* rhombohedral YOF (R-3m), vanadium (V, which isn't a vacancy) on Y's site: DD-RSH-CAM nearest-neighbor V-O distance (charge state -4) 2.08 angstrom, V dopant offset from the lattice site at q = -4 0.89 angstrom
* rhombohedral barium metatitanate (R3m), vanadium incorporated on the Ti sublattice: DD-RSH-CAM nearest-neighbor V-O distance (charge state +1) 1.69 angstrom, V dopant offset from the lattice site at q = +1 0.05 angstrom, nearest-neighbor V-O distance (charge state 0) 1.72 angstrom, V dopant offset from the lattice site at q = 0 0.03 angstrom, nearest-neighbor V-O distance (charge state -1) 2.00 angstrom, V dopant offset from the lattice site at q = -1 0.10 angstrom
* rutile GeO2 (P42/mnm), vanadium (V, which isn't a vacancy) on Ge's site: r²SCAN nearest-neighbor V-O distance (charge state +1) 1.86 angstrom, V dopant offset from the lattice site at q = +1 0.00 angstrom, nearest-neighbor V-O distance (charge state 0) 1.91 angstrom, V dopant offset from the lattice site at q = 0 0.00 angstrom, nearest-neighbor V-O distance (charge state -1) 1.95 angstrom, V dopant offset from the lattice site at q = -1 0.00 angstrom
* PbZrO3 (Pbam), vanadium (V, which isn't a vacancy) on Pb's site, on the 4h site with 8 O neighbours at a mean 2.73 Å: HSE06 nearest-neighbor V-O distance (charge state +3) 1.56 angstrom, V dopant offset from the lattice site at q = +3 1.03 angstrom, nearest-neighbor V-O distance (charge state +1) 1.94 angstrom, V dopant offset from the lattice site at q = +1 0.53 angstrom, nearest-neighbor V-O distance (charge state 0) 2.07 angstrom, V dopant offset from the lattice site at q = 0 0.59 angstrom